First-principles data

MACE-MPA-0 (machine-learned potential) predicts that a neutral Y monovacancy (V(Y)) in Th2Zn17-type Fe17Y2 (38-atom cell, Y-rich) has a defect formation energy of 4.81 eV.
optB88-vdW predicts that a neutral La-on-Ba antisite defect (La(Ba)) in BaF5La in C2/c, #15 (28-atom cell, from the pure elements) (remark: doubtful: it includes the strain energy of another functional's geometry) has a defect formation energy of 2.08 eV.
r2SCAN+SOC gives a neutral Ba monovacancy (V(Ba)) in BaPtSr in P3m1, #156 (27-atom cell, from the pure elements) (remark: doubtful: it includes the strain energy of another functional's geometry) a defect formation energy of 2.62 eV.
GGA-PBEsol predicts that a neutral As monovacancy (V(As)) (site 4 of 4) in Al3As4In4Sb3 in Imm2, #44 (28-atom cell, from the pure elements) has a defect formation energy of 2.41 eV.
r²SCAN predicts that neutral N at an interstitial site (N(i)) in S8Sc6Zr in Fm-3m, #225 (30-atom cell, from the pure elements) has a defect formation energy of 1.40 eV.
BEEF-vdW gives a neutral Co monovacancy (V(Co)) in Ca3CoMnO6 in R-3c, #167 (44-atom cell, from the pure elements) (remark: doubtful: it includes the strain energy of another functional's geometry) a defect formation energy of 0.65 eV.
r2SCAN+SOC predicts that neutral N at an interstitial site (N(i)) in Al2AuCaPt in P4/nmm, #129 (30-atom cell, from the pure elements) (remark: doubtful: it includes the strain energy of another functional's geometry) has a defect formation energy of 0.07 eV.
r2SCAN+rVV10 gives a neutral Ga monovacancy (V(Ga)) in Cu2GaNiSc4 in R-3m, #166 (32-atom cell, from the pure elements) a defect formation energy of 2.12 eV.
PET-OMat-S (machine-learned potential) gives a neutral Ni vacancy in Rb2Co2NiS4 in Fmmm (36-atom cell, from the pure elements) a defect formation energy of 1.72 eV.
r2SCAN+rVV10 predicts that a neutral Si-on-Ge antisite defect (Si(Ge)) in GeSi2 in I41/amd, #141 (30-atom cell, Ge-rich) (remark: doubtful: it includes the strain energy of another functional's geometry) has a defect formation energy of -0.03 eV.
HSE predicts that a neutral Ca monovacancy (V(Ca)) in AgCa2Ga6Sn in P-4m2, #115 (30-atom cell, from the pure elements) (remark: doubtful: it includes the strain energy of another functional's geometry) has a defect formation energy of 2.28 eV.
r²SCAN gives a neutral Co-on-Ni antisite defect (Co(Ni)) (site 1 of 4) in Al6CoIrNi4 in I4mm, #107 (24-atom cell, from the pure elements) a defect formation energy of 0.08 eV.